With r2SCANh, we obtain for NaBiO2 (space group C2/c) a calculated smallest direct band-gap energy E_g,dir of 2.14 eV, a calculated density of 7.08 g/cc and an E_hull (compound itself excluded from the hull) of -14 meV atom⁻¹. Calculations on Pb3PdO4 (space group I4mm) with HSE06+D3 yield a calculated smallest direct band-gap energy E_g,dir of 2.48 eV and a calculated density of 9.00 g/cc. With HSE06 hybrid DFT, we obtain for trigonal AlCaAsS (space group P3m1, trigonal) a calculated smallest direct band-gap energy E_g,dir of 2.89 eV. Calculations on KLaTi2O6 (space group I-42m) with HSE06 hybrid DFT yield a calculated smallest direct band-gap energy E_g,dir of 3.44 eV, a calculated density of 5.23 g/cc and an E_hull (compound itself excluded from the hull) of 47 meV atom⁻¹. With HSE06 hybrid DFT, we obtain for monoclinic Zn3Cs2S4 (space group P2/c, monoclinic) a calculated smallest direct band-gap energy E_g,dir of 3.89 eV and a calculated density of 4.15 g/cc. In experiments on Zn3Cs2S4 (Cs2Mn3S4 type, Ibam), the density is 4.22 g/cm³ (directly measured density). With r2SCAN+rVV10, we obtain for Ca4SeS3 (space group I-43m) a calculated smallest direct band-gap energy E_g,dir of 2.63 eV. With HSE06 hybrid DFT, we obtain for tetragonal Ga3Rb (space group I-4m2, tetragonal) a calculated smallest direct band-gap energy E_g,dir of 0.78 eV. Calculations on rhombohedral BaSnB2O6 (space group R-3c, rhombohedral) with HSE06 hybrid DFT yield a calculated smallest direct band-gap energy E_g,dir of 6.01 eV.